Relaxed structures from a DFT study of AlI3 adsorbed on Al/Ni-terminated NiAl(110) precovered with 1.2 iPr-amd per nm²

They can include metastable forms and reference structures, such as a clean host or a free molecule. Learned potentials proposed many of the starting structures, and made any amorphous part.

A slab (Al57C16H34I3N4Ni56), relaxed in rev-vdW-DF2 with the first 56 atoms held:
170
Lattice="14.112 0 0 -4.704 11.6418 0 0 0 27.5" pbc="T T F"
Ni 0 0 6
Ni 7.056 0 6
Al 4.704 0.832 6
Al 11.76 0.832 6
Ni 2.352 1.663 6
Ni 9.408 1.663 6
Al 0 2.495 6
Al 7.056 2.495 6
Ni 4.704 3.326 6
Ni 11.76 3.326 6
Al 2.352 4.158 6
Al 9.408 4.158 6
Ni 0 4.989 6
Ni 7.056 4.989 6
Al -2.352 5.821 6
Al 4.704 5.821 6
Ni 2.352 6.652 6
Ni 9.408 6.652 6
Al 0 7.484 6
Al 7.056 7.484 6
Ni -2.352 8.316 6
Ni 4.704 8.316 6
Al 2.352 9.147 6
Al 9.408 9.147 6
Ni 0 9.979 6
Ni 7.056 9.979 6
Al -2.352 10.81 6
Al 4.704 10.81 6
Ni 3.528 0 8.037
Ni 10.584 0 8.037
Al 1.176 0.832 8.037
Al 8.232 0.832 8.037
Ni 5.88 1.663 8.037
Ni 12.936 1.663 8.037
Al 3.528 2.495 8.037
Al 10.584 2.495 8.037
Ni 1.176 3.326 8.037
Ni 8.232 3.326 8.037
Al -1.176 4.158 8.037
Al 5.88 4.158 8.037
Ni 3.528 4.989 8.037
Ni 10.584 4.989 8.037
Al 1.176 5.821 8.037
Al 8.232 5.821 8.037
Ni -1.176 6.652 8.037
Ni 5.88 6.652 8.037
Al 3.528 7.484 8.037
Al 10.584 7.484 8.037
Ni 1.176 8.316 8.037
Ni 8.232 8.316 8.037
Al -1.176 9.147 8.037
Al 5.88 9.147 8.037
Ni -3.528 9.979 8.037
Ni 3.528 9.979 8.037
Al 1.176 10.81 8.037
Al 8.232 10.81 8.037
Al 11.734 0.848 10.038
Ni 2.342 1.634 10.043
Ni 11.754 3.336 10.05
Al 2.359 4.148 10.036
Al -2.346 5.813 10.034
Ni 9.433 6.705 10.022
Al 0.002 7.463 10.035
Ni -2.375 8.339 10.041
Ni 4.724 8.318 10.014
Al 2.362 9.142 10.01
Ni -0.053 9.975 10.01
Al 4.717 10.804 10.043
Ni 7.079 0.028 10.073
Al 4.69 0.82 10.057
Ni 9.363 1.677 10.091
Al -0.017 2.518 10.05
Ni 4.729 3.303 10.066
Al 9.402 4.169 10.105
Ni 7.059 4.989 10.143
Al 4.705 5.819 10.061
Ni 2.337 6.633 10.068
Al 7.072 7.501 10.057
Al 9.418 9.173 10.076
Ni 7.076 9.98 10.074
Al -2.391 10.802 10.081
Ni 9.4 11.639 10.065
Al 7.068 2.521 10.155
Ni 0.006 4.982 10.18
Ni 1.201 3.351 11.947
Ni -1.18 6.62 11.935
Ni 1.227 8.286 11.914
Ni 3.526 9.947 11.936
Ni 10.549 0.024 11.965
Ni 5.788 1.587 12.017
Ni 12.889 1.717 11.953
Ni 3.479 4.989 11.974
Ni 10.677 5.011 11.994
Ni 5.899 6.666 11.959
Al 1.157 10.71 12.022
Ni -1.188 11.597 11.999
Al 1.092 0.927 12.112
Al 8.324 5.967 12.094
Al 3.579 7.476 12.127
Ni 8.274 8.381 12.059
Al -1.124 9.05 12.093
Al 8.243 0.774 12.213
Al 3.495 2.502 12.152
Al 10.574 2.533 12.166
Ni 8.271 3.558 12.244
Al 5.77 4.128 12.207
Al 10.651 7.441 12.164
Al 5.875 9.157 12.191
Ni -3.623 9.961 12.178
Al 8.155 10.909 12.163
Al 1.179 5.817 12.463
Al -1.134 4.173 12.573
N 7.082 1.414 13.639
N 6.864 3.82 13.814
H 1.562 7.894 14.022
C 7.61 2.69 14.053
H 6.29 5.773 14.108
Al 9.143 8.959 14.151
H 1.366 11.341 14.178
H 12.854 2.241 14.35
I -2.308 11.024 14.291
N 0.762 6.051 14.375
N -0.579 4.168 14.461
C 6.617 0.49 14.741
C 6.681 4.966 14.774
H 8.752 5.661 14.818
H 3.784 10.999 14.836
C 1.324 7.301 14.942
H 9.307 1.806 15.011
H 1.104 2.18 15.033
H 3.34 6.5 14.98
H 4.827 1.673 15.091
C 8.65 2.674 15.145
H 9.268 3.573 15.1
C 0.061 5.171 15.091
C -0.925 2.911 15.174
H 4.667 4.252 15.234
H -0.63 8.206 15.233
C 7.883 5.559 15.483
C 3.007 11.388 15.514
C 2.672 7.085 15.632
C 5.593 1.132 15.666
H 11.253 3.726 15.734
C 0.361 8.207 15.707
H 0.747 9.239 15.669
I 7.53 10.354 15.66
C 0.295 2.215 15.778
C 5.56 4.63 15.755
H 7.61 6.571 15.821
H 3.151 8.058 15.826
I 10.616 7.722 15.917
H 2.549 10.527 16.025
H 0.031 1.183 16.053
C 11.99 3.012 16.128
H 11.513 2.023 16.217
H 8.197 2.612 16.151
H 5.095 0.352 16.262
H 8.189 0.363 16.286
H 5.284 5.547 16.296
H 6.068 1.827 16.372
H 8.193 4.992 16.372
H 5.883 3.886 16.497
C -0.071 5.338 16.585
H 2.585 6.552 16.59
H 0.686 2.71 16.678
H -0.992 5.906 16.793
H 0.237 7.942 16.766
H 0.774 5.879 17.016
H 12.265 3.336 17.141
H -0.158 4.38 17.095
